Computed values

- 3C-silicon carbide, substitutional Sc impurity at the Si site, charge -1: HSE06 (partly with r2SCAN force constants) + T-matrix (remark: not checked against measurements; the defect's scattering is probably a little low; a charged defect's resonance can depend on the cell's size; from a small supercell, whose images affect the defect strongly) lowest resonant phonon-scattering frequency, sharp or broad, from the scattering phase shifts 6.3 THz
- alpha-Al2O3 in R-3c, S on O's site, neutral: PBEsol (partly with r2SCAN force constants) + T-matrix (remark: not checked against measurements) lowest resonant phonon-scattering frequency, sharp or broad, from the scattering phase shifts 5.9 THz
- rhombohedral indium gallium zinc oxide in R3m, substitutional Gd impurity at the Ga site, ordered model, neutral: PBEsol (partly with r2SCAN force constants) + T-matrix (remark: not checked against measurements; the real, disordered material conducts heat much less well) lowest resonant phonon-scattering frequency, sharp or broad, from the scattering phase shifts 2.2 THz
- β-Ga2O3 in C2/m, Y on Ga's site, octahedral Ga site, neutral: r2SCAN + T-matrix (remark: not checked against measurements) lowest resonant phonon-scattering frequency, sharp or broad, from the scattering phase shifts 2.6 THz
- aluminum nitride, substitutional Mn impurity at the Al site, neutral, 4 unpaired electrons: PBEsol (partly with r2SCAN force constants) + T-matrix (remark: not checked against measurements; leaves out scattering by the defect's spin or reorientation; sensitive to a small gap between the defect's levels) lowest resonant phonon-scattering frequency, sharp or broad, from the scattering phase shifts 4.7 THz
- beta-silicon nitride in P63/m, interstitial Pt, neutral: HSE06 (partly with r2SCAN force constants) + T-matrix (remark: not checked against measurements; the change in the bonds probably reaches beyond the atoms calculated; this method makes the pure crystal's conductivity far too high) lowest resonant phonon-scattering frequency, sharp or broad, from the scattering phase shifts 1.8 THz
- wurtzite GaN in P63mc, La on Ga's site, neutral: PBEsol (partly with r2SCAN force constants) + T-matrix (remark: not checked against measurements; from a small supercell, whose images affect the defect strongly) lowest resonant phonon-scattering frequency, sharp or broad, from the scattering phase shifts 2.5 THz
- germanium, substitutional Ir, neutral, 1 unpaired electron: r2SCAN + T-matrix (remark: not checked against measurements; leaves out scattering by the defect's spin or reorientation) lowest resonant phonon-scattering frequency, sharp or broad, from the scattering phase shifts 1.6 THz
- bixbyite In2O3 in Ia-3, Al on In's site, S6-symmetric In site, charge +2: PBEsol (partly with r2SCAN force constants) + T-matrix (remark: not checked against measurements; the defect's scattering is probably a little low; a charged defect's resonance can depend on the cell's size; rough, as an atom is too loosely held to be harmonic) lowest resonant phonon-scattering frequency, sharp or broad, from the scattering phase shifts 2.0 THz
- silicon, substitutional K, neutral, 1 unpaired electron, K relaxed off the site: PBEsol (partly with r2SCAN force constants) + T-matrix (remark: not checked against measurements; leaves out scattering by the defect's spin or reorientation; from a small supercell, whose images affect the defect strongly; rough, as an atom is too loosely held to be harmonic; rough, as it relaxed to another structure than r2SCAN's; that move may be an artifact of one k-point; sensitive to a small gap between the defect's levels) lowest resonant phonon-scattering frequency, sharp or broad, from the scattering phase shifts 1.7 THz